Computed values

* Rh (metallic rhodium) [Fm3̄m], free-standing 0.67 nm thick (110) film, 5 atomic layers, with 9.8 Cl atoms/nm² adsorbed in an ordered layer on the top face: r2SCAN (remark: not checked against measurements; magnetic here, unlike the bulk, perhaps spuriously; the adsorbed atoms are so close that they probably repel and overlap) [E(slab + n Cl) − E(slab) − (n/2) E(Cl₂)]/n without ZPE -1.43 eV
* RhAl [Pm-3m], free-standing 0.63 nm thick (110) film, 3 atomic layers, with 8 Cl atoms/nm² adsorbed in an ordered layer on the top face: RPBE on rescaled r²SCAN geometries (remark: not checked against measurements; the adsorbed atoms are so close that they probably repel and overlap) [E(slab + n Cl) − E(slab) − (n/2) E(Cl₂)]/n without ZPE -1.39 eV
* NiAl (nickel monoaluminide) [Pm3̄m], free-standing 1.29 nm thick (100) film, 9 atomic layers, both faces Al-terminated, with 6.1 Cl atoms/nm² adsorbed in an ordered layer on the top face: PBEsol on rescaled r²SCAN geometries (remark: not checked against measurements) [E(slab + n Cl) − E(slab) − (n/2) E(Cl₂)]/n without ZPE -2.69 eV
* NiSi2 [Fm-3m], free-standing 1.24 nm thick (111) film, 12 atomic layers, both faces Si-terminated and cut 0.78 Å above the next Ni layer, with 8 Cl atoms/nm² adsorbed in an ordered layer on the top face: r2SCAN (remark: not checked against measurements) [E(slab + n Cl) − E(slab) − (n/2) E(Cl₂)]/n without ZPE -2.08 eV
* CoSi₂ (cobalt disilicide) [Fm3̄m], free-standing 1.24 nm thick (100) film, 9 atomic layers, both faces Si-terminated, with 7.1 Cl atoms/nm² adsorbed in an ordered layer on the top face: RPBE on rescaled r²SCAN geometries (remark: not checked against measurements) [E(slab + n Cl) − E(slab) − (n/2) E(Cl₂)]/n without ZPE -1.83 eV
* RuAl (ruthenium monoaluminide) [Pm3̄m], free-standing 0.78 nm thick (111) film, 9 atomic layers, both faces Al-terminated, with 6.5 Cl atoms/nm² adsorbed in an ordered layer on the top face: r2SCAN (remark: not checked against measurements) [E(slab + n Cl) − E(slab) − (n/2) E(Cl₂)]/n without ZPE -2.66 eV
* MoP (molybdenum monophosphide) [P6̄m2], free-standing 0.8 nm thick (0001) film, 5 atomic layers, both faces Mo-terminated, with 5.5 Cl atoms/nm² adsorbed in an ordered layer on the top face: r2SCAN (remark: not checked against measurements; the adsorbed atoms are so close that they probably repel and overlap; for the clean film: magnetic here, unlike the bulk, perhaps spuriously) [E(slab + n Cl) − E(slab) − (n/2) E(Cl₂)]/n without ZPE -3.28 eV
* Cu (copper) [Fm3̄m], free-standing 0.72 nm thick (100) film, 4 atomic layers, with 7.8 Cl atoms/nm² adsorbed in an ordered layer on the top face: r2SCAN (remark: not checked against measurements) [E(slab + n Cl) − E(slab) − (n/2) E(Cl₂)]/n without ZPE -2.26 eV